DFT results

When Mo(C6H6)2 adsorbed on bare α-MoO3(010) (coverage 0.77 per nm², intact) is calculated with r2SCAN+rVV10 (remark: the gap nearly closes, so it's sensitive to the cell and method; at best metastable, as a reacted form is lower in r2SCAN+rVV10), the minimum non-bonding separation of adsorbate Mo from surface O is 3.75 Å.